{"formula": "LaPbPd", "sg": "#189", "xc": "r²SCAN", "ħω_p [eV]": 2.2, "r.m.s. band velocity at the Fermi level [×10⁶ m/s]": 0.39, "spin-summed density of states at the Fermi energy [per eV per atom]": 0.29, "λ_e-ph": 0.19, "transport e-ph coupling strength (λ_tr)": 0.21, "λ_tr-weighted median phonon energy [meV]": 9.0}
{"formula": "As2Ba3Cr2O5Sc2", "sg": "#139", "xc": "GGA-PBEsol", "spin-resolved plasma frequency ω_p (each spin) [eV]": 1.2, "DOS at E_F per spin channel [per eV per atom]": 0.25, "EPC constant λ (each spin)": 1.19, "transport e-ph coupling strength for each spin direction": 1.12}
{"formula": "HfTi3N4", "sg": "Cmmm", "xc": "r²SCAN", "ħω_p [eV]": 7.0, "r.m.s. band velocity at the Fermi level [×10⁶ m/s]": 0.68, "logarithmic average phonon frequency ω_log [meV]": 29, "coupling-weighted RMS phonon energy [meV]": 38, "electron-phonon coupling constant λ times mean square phonon energy [meV²]": 1200, "energy below which phonons contribute 50% of the EPC constant λ [meV]": 26}
{"formula": "CrNiAs", "sg": "P-62m", "xc": "GGA-PBEsol", "ω_p for majority-spin electrons [eV]": 1.7, "majority-spin DOS at E_F [per eV per atom]": 0.60, "EPC constant λ (majority spin)": 0.76, "majority-spin transport electron-phonon coupling constant": 0.73, "Drude plasma energy ħω_p in the minority-spin channel [eV]": 1.2, "Fermi-level DOS of minority-spin electrons [per eV per atom]": 0.12}
{"formula": "Rh3SnZn2", "sg": "#164", "xc": "PBEsol+SOC", "plasma energy ħω_p along a [eV]": 4.7, "c-axis plasma frequency [eV]": 4.0}
{"formula": "AuGeIn2Sr", "sg": "#107", "xc": "r²SCAN", "ħω_p [eV]": 4.4, "r.m.s. band velocity at the Fermi level [×10⁶ m/s]": 0.93, "logarithmic average phonon frequency ω_log [meV]": 9.1, "coupling-weighted RMS phonon energy [meV]": 12, "electron-phonon coupling constant λ times mean square phonon energy [meV²]": 44, "energy below which phonons contribute 50% of the EPC constant λ [meV]": 9.5}
{"formula": "MgPdSm", "sg": "#189", "xc": "r²SCAN", "ħω_p [eV]": 3.3, "r.m.s. band velocity at the Fermi level [×10⁶ m/s]": 0.34, "logarithmic average phonon frequency ω_log [meV]": 9.5, "coupling-weighted RMS phonon energy [meV]": 12, "electron-phonon coupling constant λ times mean square phonon energy [meV²]": 85, "energy below which phonons contribute 50% of the EPC constant λ [meV]": 9.8}
{"formula": "AlCoGa4", "sg": "#140", "xc": "r²SCAN", "plasma energy ħω_p along a [eV]": 2.8, "c-axis plasma frequency [eV]": 3.2}
{"formula": "CrB-type ScSi", "sg": "#63", "xc": "r²SCAN", "ħω_p [eV]": 4.0, "r.m.s. band velocity at the Fermi level [×10⁶ m/s]": 0.48, "logarithmic average phonon frequency ω_log [meV]": 28, "coupling-weighted RMS phonon energy [meV]": 32, "electron-phonon coupling constant λ times mean square phonon energy [meV²]": 240, "energy below which phonons contribute 50% of the EPC constant λ [meV]": 27}
{"formula": "Zr3ZnC", "sg": "Cmcm", "xc": "r²SCAN", "ħω_p [eV]": 3.1, "r.m.s. band velocity at the Fermi level [×10⁶ m/s]": 0.33, "spin-summed density of states at the Fermi energy [per eV per atom]": 0.63, "λ_e-ph": 0.47, "transport e-ph coupling strength (λ_tr)": 0.56, "λ_tr-weighted median phonon energy [meV]": 17}
{"formula": "orthorhombic GePt", "xc": "PBEsol+SOC", "plasma energy ħω_p along a [eV]": 4.0, "b-axis plasma energy [eV]": 4.4, "c-axis plasma frequency [eV]": 3.9}
{"formula": "Mg2N2Zr", "sg": "#164", "xc": "r²SCAN", "plasma energy ħω_p along a [eV]": 4.7, "c-axis plasma frequency [eV]": 2.0}
{"formula": "AlFeRh2", "sg": "#225", "xc": "GGA-PBEsol", "ω_p for majority-spin electrons [eV]": 3.9, "majority-spin DOS at E_F [per eV per atom]": 0.081, "EPC constant λ (majority spin)": 0.09, "majority-spin transport electron-phonon coupling constant": 0.092, "Drude plasma energy ħω_p in the minority-spin channel [eV]": 1.9, "Fermi-level DOS of minority-spin electrons [per eV per atom]": 1.14}
{"formula": "CuGa3La", "sg": "#107", "xc": "r²SCAN", "plasma energy ħω_p along a [eV]": 5.0, "c-axis plasma frequency [eV]": 4.0}
{"formula": "Ba2NbO6Zr", "sg": "#225", "xc": "r²SCAN", "ħω_p [eV]": 3.4, "r.m.s. band velocity at the Fermi level [×10⁶ m/s]": 0.53, "logarithmic average phonon frequency ω_log [meV]": 32, "coupling-weighted RMS phonon energy [meV]": 44, "electron-phonon coupling constant λ times mean square phonon energy [meV²]": 370, "energy below which phonons contribute 50% of the EPC constant λ [meV]": 40}
{"formula": "Cu9LaMg2", "sg": "#194", "xc": "r²SCAN", "ħω_p [eV]": 3.9, "r.m.s. band velocity at the Fermi level [×10⁶ m/s]": 0.44, "logarithmic average phonon frequency ω_log [meV]": 14, "coupling-weighted RMS phonon energy [meV]": 17, "electron-phonon coupling constant λ times mean square phonon energy [meV²]": 92, "energy below which phonons contribute 50% of the EPC constant λ [meV]": 14}
{"formula": "Mn2PtTi3", "sg": "#123", "xc": "PBEsol+SOC", "ħω_p [eV]": 3.1, "r.m.s. band velocity at the Fermi level [×10⁶ m/s]": 0.33, "logarithmic average phonon frequency ω_log [meV]": 21, "coupling-weighted RMS phonon energy [meV]": 25, "electron-phonon coupling constant λ times mean square phonon energy [meV²]": 180, "energy below which phonons contribute 50% of the EPC constant λ [meV]": 25}
{"formula": "Ga5Zr3", "sg": "#63", "xc": "r²SCAN", "plasma energy ħω_p along a [eV]": 2.9, "b-axis plasma energy [eV]": 3.0, "c-axis plasma frequency [eV]": 3.5}
{"formula": "PdAg2", "sg": "C2/m", "xc": "r²SCAN", "ħω_p [eV]": 6.7, "r.m.s. band velocity at the Fermi level [×10⁶ m/s]": 1.00, "logarithmic average phonon frequency ω_log [meV]": 14, "coupling-weighted RMS phonon energy [meV]": 16, "electron-phonon coupling constant λ times mean square phonon energy [meV²]": 21, "energy below which phonons contribute 50% of the EPC constant λ [meV]": 15}
{"formula": "CaLiPb", "sg": "#187", "xc": "r²SCAN", "plasma energy ħω_p along a [eV]": 2.6, "c-axis plasma frequency [eV]": 2.6}
{"formula": "Ba2In4PdPt", "sg": "#38", "xc": "PBEsol+SOC", "ħω_p [eV]": 3.7, "r.m.s. band velocity at the Fermi level [×10⁶ m/s]": 0.58, "logarithmic average phonon frequency ω_log [meV]": 8.6, "coupling-weighted RMS phonon energy [meV]": 10, "electron-phonon coupling constant λ times mean square phonon energy [meV²]": 35, "energy below which phonons contribute 50% of the EPC constant λ [meV]": 8.9}
{"formula": "HfN2Sc", "sg": "#123", "xc": "PBEsol+SOC", "ħω_p [eV]": 6.8, "r.m.s. band velocity at the Fermi level [×10⁶ m/s]": 0.98, "spin-summed density of states at the Fermi energy [per eV per atom]": 0.21, "λ_e-ph": 0.39, "transport e-ph coupling strength (λ_tr)": 0.49, "λ_tr-weighted median phonon energy [meV]": 39}
{"formula": "CuLa3Mg3Pt2", "sg": "#189", "xc": "PBEsol+SOC", "ħω_p [eV]": 3.1, "r.m.s. band velocity at the Fermi level [×10⁶ m/s]": 0.32, "spin-summed density of states at the Fermi energy [per eV per atom]": 0.79, "λ_e-ph": 0.48, "transport e-ph coupling strength (λ_tr)": 0.48, "λ_tr-weighted median phonon energy [meV]": 10}
{"formula": "LaRh", "sg": "#63", "xc": "r²SCAN", "ħω_p [eV]": 3.0, "r.m.s. band velocity at the Fermi level [×10⁶ m/s]": 0.51, "logarithmic average phonon frequency ω_log [meV]": 8.5, "coupling-weighted RMS phonon energy [meV]": 10, "electron-phonon coupling constant λ times mean square phonon energy [meV²]": 23, "energy below which phonons contribute 50% of the EPC constant λ [meV]": 9.2}